Calculated properties

| Formula | Symmetry | Method | Result | measured |
|---|---|---|---|---|
| orthorhombic CuNbS3 | Pnma | DFT-HSE06 | calculated least direct gap 1.00 eV | - |
| monoclinic iron vanadate | Cc | DFT-HSE06 | calculated least direct gap 3.32 eV; density 4.47 g/cm³ | FeVO4 (phase I, P-1): band gap = 2.1 eV; FeVO4 (phase not stated): density = 3.65 g/cm³ (crystalline phase) |
| hexagonal GeH3AsO6 | P63 | r2SCAN+rVV10 | calculated least direct gap 4.30 eV | - |
| cubic KOsCl6 | F-43m | DFT-HSE06 | calculated least direct gap 2.05 eV | - |
| triclinic CuCoMnF6 | P1 | r2SCAN+U | calculated least direct gap 1.32 eV | - |
| RaHfO3 | Pm-3m | DFT-PBEsol | calculated least direct gap 3.61 eV | - |
| hexagonal KCaP | P63/mmc | HSEsol | calculated least direct gap 2.03 eV; density 2.48 g/cm³ | - |
| orthorhombic Mg2(OH)3Cl | Pmn21 | r2SCAN+rVV10 | calculated least direct gap 5.25 eV | - |
| rhombohedral PtBrCl | R-3m | DFT-HSE06 | calculated least direct gap 2.76 eV | - |
| rhombohedral NH4I7 | R3m | DFT-HSE06 | calculated least direct gap 2.65 eV | - |
| rhombohedral RbLuS2 | R-3m | DFT-PBE | calculated least direct gap 3.10 eV | - |
| tetragonal KMn2Zn2As3 | P4mm | DFT-r2SCAN | calculated least direct gap 0.48 eV | - |